Crystal  Symmetry  Case  Functional  Remark  Result
K2YSbS4  P2/m  neutral Cu interstitial, 32-atom cell  r2SCAN+D3(BJ)  -  net spin moment of the cell 1 μB; largest spin moment on one atom 0.201 μB
Fe6PdNi5  Cmmm  neutral O interstitial, 36-atom cell  HSE03  doubtful  net spin moment of the cell 66.51 μB
half-Heusler TiRhSb  F-43m  Sc substituting for Ti, 1 in 8  DFT-HSE06  doubtful  net spin moment of the cell 0.250 μB; largest spin moment on one atom 0.036 μB
Cs₄HClBr₂  P2/m  neutral H-site vacancy, cell size N_atoms = 32  DFT-PBEsol  -  net spin moment of the cell 1 μB; largest spin moment on one atom 0.024 μB
Ag₂FeSiS₄  Pc  neutral S-site vacancy (site 3 of 4), cell size N_atoms = 32  HSE12s  -  net spin moment of the cell 16 μB; largest spin moment on one atom 3.584 μB
scheelite-type ZrGeO₄  -  substitutional Zn on the Zr site, on 1 of 8 sublattice sites  DFT-r2SCAN  -  net spin moment of the cell 2 μB; largest spin moment on one atom 0.190 μB
LuCr4Al8  I4/mmm  neutral H interstitial, 26-atom cell  mBEEF  doubtful  net spin moment of the cell 8.087 μB
tetragonal PbTiO₃  P4mm  substitutional Au on the Ti site, on 1 of 8 sublattice sites  r2SCAN+rVV10  doubtful: it relaxed to a cell whose proportions differ from the given one's by over 8%  net spin moment of the cell 1 μB; largest spin moment on one atom 0.407 μB
Tl₂ZrBr₆  R3̄  substitutional Pb on the Tl site, on 1 of 8 sublattice sites  HLE17  -  net spin moment of the cell 1 μB; largest spin moment on one atom 0.239 μB
Cs₂Al₂P₂O₉  P1̄  substitutional Zn on the Al site, on 1 of 4 sublattice sites  DFT-PBEsol  -  net spin moment of the cell 1 μB; largest spin moment on one atom 0.205 μB
Ca₃SiO  Imma  substitutional Cr on the Ca site (11-fold site), on 1 of 18 sublattice sites  DFT-PBEsol  -  net spin moment of the cell 4.033 μB; largest spin moment on one atom 3.179 μB
NiWO₄  P2/c  substitutional H on the O site (next to 1 Ni and 2 W), 6.25% H doping  DFT-PBEsol  not the ground state  net spin moment of the cell 7 μB; largest spin moment on one atom 1.450 μB
Ca₇Mg₂N₆  C2/m  substitutional O on the N site (5-fold site), on 1 of 12 sublattice sites  DFT-r2SCAN  -  net spin moment of the cell 1 μB; largest spin moment on one atom 0.043 μB
pyrite-type SnO2  Pa-3  Lu substituting for Sn, 1 in 8  DFT (LDA)  -  net spin moment of the cell 1 μB; largest spin moment on one atom 0.066 μB
KMgCuS₂  P2/c  neutral antisite Cu on the Mg sublattice, cell size N_atoms = 40  r2SCAN+D3(BJ)  -  net spin moment of the cell 1 μB; largest spin moment on one atom 0.344 μB
RhTeCl  -  neutral Cl-on-Te antisite in a sheet, 36-atom cell  r2SCAN+rVV10  -  net spin moment of the cell 1 μB; largest spin moment on one atom 0.397 μB
HfSn₂SiO₈  I4̄m2  substitutional Al on the Si site, on 1 of 4 sublattice sites  r2SCAN+D3(BJ)-ATM  -  net spin moment of the cell 1 μB; largest spin moment on one atom 0.159 μB
Sn₃O₄  P2₁/c  substitutional As on the O site (site 1 of 2), on 1 of 16 sublattice sites  r2SCAN+D3(BJ)  doubtful: the moment doesn't fit the electron count, so bands are partly filled on this k-mesh  net spin moment of the cell 0.852 μB; largest spin moment on one atom 0.179 μB
NiHgF₆  R3̄  neutral Ni-site vacancy, cell size N_atoms = 32  PBEsol+U  -  net spin moment of the cell 2 μB; largest spin moment on one atom 0.156 μB
Rb₄SSe  R3̄m  substitutional Sr on the Rb site (10-fold site), on 1 of 16 sublattice sites  DFT-HSE06  -  net spin moment of the cell 1 μB; largest spin moment on one atom 0.072 μB
NaBa₃SbO₆  R3̄c  neutral Na-site vacancy, cell size N_atoms = 44  DFT-r2SCAN  -  net spin moment of the cell 1 μB; largest spin moment on one atom 0.080 μB
Al₆As₅Sb  R3  substitutional Sn on the Sb site, on 1 of 4 sublattice sites  DFT-HSE06  doubtful  net spin moment of the cell 0.500 μB; largest spin moment on one atom 0.103 μB
Mg3Sc2SiO8  Cm  Bi substituting for Mg (site 1 of 3), 1 in 6  DFT-r2SCAN  -  net spin moment of the cell 1 μB; largest spin moment on one atom 0.146 μB
kagome-staircase Ni₃V₂O₈  -  substitutional Hf on the vanadium site, on 1 of 4 sublattice sites  DFT-PBEsol  -  net spin moment of the cell 11 μB; largest spin moment on one atom 1.476 μB
2H-BaNiO₃  P6₃/mmc  substitutional Zn on the Ni site, on 1 of 6 sublattice sites  DFT-PBEsol  -  net spin moment of the cell 1.902 μB; largest spin moment on one atom 0.159 μB
ScGa₅N₆  P3m1  substitutional C on the N site (site 2 of 6), on 1 of 18 sublattice sites  TASK  -  net spin moment of the cell 1 μB; largest spin moment on one atom 0.405 μB
In4Ga3P2As5  R3m  neutral P interstitial, 42-atom cell  DFT (LDA)  doubtful: the moment doesn't fit the electron count, so bands are partly filled on this k-mesh  net spin moment of the cell 0.536 μB; largest spin moment on one atom 0.174 μB
sinoite (Si₂N₂O)  -  substitutional Au on the Si site, on 1 of 16 sublattice sites  BLYP  -  net spin moment of the cell 1 μB; largest spin moment on one atom 0.329 μB
InGa3AlN5  Imm2  neutral In vacancy, 50-atom cell  r2SCAN+rVV10  -  net spin moment of the cell 3 μB; largest spin moment on one atom 0.628 μB
Ba₈AgAs₅  I4̄  substitutional Ge on the As site (site 1 of 2), 5% Ge doping  MS1  -  net spin moment of the cell 0.999 μB
WMo₃Se₃Te₅  P3m1  substitutional Br on the Se site (site 2 of 3), on 1 of 9 sublattice sites  DFT-PBEsol  doubtful  net spin moment of the cell 0.356 μB; largest spin moment on one atom 0.086 μB
In₇GaP₈  Fmm2  neutral antisite P on the In sublattice (site 1 of 3), cell size N_atoms = 32  SOGGA11  doubtful  net spin moment of the cell 0.309 μB; largest spin moment on one atom 0.040 μB